Cu<sub>3</sub>Al(2 2 1) surface in C2/m, no. 12 by r2SCAN => E<sub>surf</sub> 1.58 J/m^2
SmNiH4 in Cmcm by phonons alone in r2SCAN, at 300 K => r2SCAN electron mean free path at 300 K 5.9 nm
Pd<sub>4</sub>Zn<sub>2</sub>As(0 0 1) surface in P4/mmm, no. 123 by r2SCAN => E<sub>vac</sub> − E<sub>F</sub> 5.09 eV
Sc4SiSe3 in I4/mmm by PBEsol => B<sub>0</sub> 88 GPa
CdIn(2 1 1) surface in I4<sub>1</sub>/a, no. 88 by r2SCAN => E<sub>vac</sub> − E<sub>F</sub> 3.90 eV
Mg<sub>9</sub>Ni<sub>8</sub>O<sub>18</sub> in P321, no. 150 by r2SCAN+U => calculated energy band gap 1.45 eV
CsWOF6 in Cm, (101) surface by r2SCAN+rVV10 => E<sub>surf</sub> 0.26 J/m^2
Bi<sub>2</sub>Hg<sub>4</sub>TaO<sub>4</sub>F<sub>4</sub> in P-1, no. 2, wavelength: 633, thickness: 10 by r2SCAN+rVV10, from the optical spectrum => intraband plasma frequency 4.25 eV
ZrNbO<sub>3</sub>N in P-1, no. 2 by r2SCAN => mean atomic volume 11.3 Å³ per atom
Ba<sub>3</sub>LaSn<sub>4</sub>O<sub>12</sub> in Im-3m, no. 229 by r2SCAN => magnetic moment 0.00 μB per atom
Li2RhH3 in Immm by r2SCAN => modulus of rigidity (G) 45 GPa, E 111 GPa
WCoPt in Imm2, no. 44 by PBEsol => B<sub>0</sub> 310 GPa
Co<sub>3</sub>Si<sub>2</sub>P<sub>4</sub>(1 0 1) surface in P2<sub>1</sub>/c, no. 14 by r2SCAN => E<sub>surf</sub> 1.58 J/m^2
YScH<sub>2</sub>O<sub>2</sub> in P-4m2, no. 115 by r2SCAN => mean atomic volume 11.0 Å³ per atom
LiSc2O3 in C2/m by r2SCAN => theoretical density 3.89 g/cm³, E<sub>hull</sub> (compound itself excluded from the hull) 56 meV atom⁻¹, cohesion energy 6.21 eV atom⁻¹, Fermi-level density of states 0.33 per eV per atom
Ge<sub>2</sub>As<sub>3</sub>P in Cm, no. 8, temperature: 300 by Boltzmann equation in r2SCAN+rVV10 (remark: relaxed again to a c axis 10% shorter than its try's) => isotropic average of the lattice thermal conductivity tensor at 300 K (Boltzmann transport, r2SCAN meta-GGA) 12.90 W m⁻¹ K⁻¹, minimum principal component of κ<sub>ph</sub>(300 K) from the BTE at the r²SCAN level 3.67 W m⁻¹ K⁻¹, lattice thermal conductivity anisotropy ratio κ<sub>max</sub>/κ<sub>min</sub> at 300 K (BTE, r2SCAN) 4.96, average phonon broadening relative to mode frequency at 300 K from the BTE with the r2SCAN functional 0.55 %, off-diagonal share of the lattice thermal conductivity at 300 K from r2SCAN Boltzmann transport 0.19 %
Li<sub>2</sub>PtSi(1 1 0) surface in F-43m, no. 216 by r2SCAN => E<sub>vac</sub> − E<sub>F</sub> 3.80 eV
Bi<sub>2</sub>SnS<sub>4</sub> in R-3m, no. 166 by r2SCAN => magnetic moment 0.00 μB per atom
Rb<sub>2</sub>Ni<sub>2</sub>S<sub>3</sub>O<sub>12</sub> in P2<sub>1</sub>3, no. 198, temperature: 300 by Boltzmann equation in PET-OMat, on a structure that the potential relaxed and DFT didn't => average lattice thermal conductivity at 300 K from the Boltzmann transport equation with a machine-learned potential 0.94 W m⁻¹ K⁻¹, largest principal value of the lattice thermal conductivity tensor at 300 K (machine learning interatomic potential, phonon BTE) 0.94 W m⁻¹ K⁻¹, lowest principal lattice thermal conductivity (LTC) at 300 K from a phonon BTE calculation with a machine learning potential (MLP) 0.94 W m⁻¹ K⁻¹, κ<sub>ph</sub> anisotropy ratio (max/min, 300 K, MLFF + BTE) 1.00, directionally averaged lattice thermal conductivity κ<sub>L</sub> of the isotopically pure crystal at 300 K from the phonon BTE with an ML potential 0.94 W m⁻¹ K⁻¹, average fractional linewidth Γ/ω at T = 300 K from the phonon BTE with an ML potential 5.80 %
Au<sub>3</sub>Ge<sub>2</sub>Si<sub>3</sub>P<sub>6</sub> in I-43m, no. 217 by r2SCAN => modulus of rigidity (G) 46.9 GPa, E 120 GPa
K<sub>4</sub>Ag<sub>2</sub>InAlAs<sub>4</sub> in C2/m, no. 12, temperature: 300 by Boltzmann equation in PET-MAD, on a structure that the potential relaxed and DFT didn't => average lattice thermal conductivity at 300 K from the Boltzmann transport equation with a machine-learned potential 0.63 W m⁻¹ K⁻¹, largest principal value of the lattice thermal conductivity tensor at 300 K (machine learning interatomic potential, phonon BTE) 0.87 W m⁻¹ K⁻¹, lowest principal lattice thermal conductivity (LTC) at 300 K from a phonon BTE calculation with a machine learning potential (MLP) 0.49 W m⁻¹ K⁻¹, κ<sub>ph</sub> anisotropy ratio (max/min, 300 K, MLFF + BTE) 1.76, directionally averaged lattice thermal conductivity κ<sub>L</sub> of the isotopically pure crystal at 300 K from the phonon BTE with an ML potential 0.63 W m⁻¹ K⁻¹, average fractional linewidth Γ/ω at T = 300 K from the phonon BTE with an ML potential 6.60 %
CsBeB<sub>3</sub>O<sub>6</sub> in Pna2<sub>1</sub>, no. 33 by r2SCAN, for one domain at 0 K => unsigned longitudinal piezoelectric modulus d in the c direction 9.9 pC/N
InAsSe<sub>3</sub> in Pnma, no. 62 by r2SCAN+rVV10 => theoretical density 5.28 g/cm³, E<sub>hull</sub> (compound itself excluded from the hull) 55 meV atom⁻¹, cohesion energy 3.11 eV atom⁻¹
iridium diphosphide in Fdd2, no. 43 by an optimally tuned hybrid (PBE-based) => tuned SR EXX fraction 12.7 %, spread Ω of the Wannier function used in the optimal tuning 3.84 Å²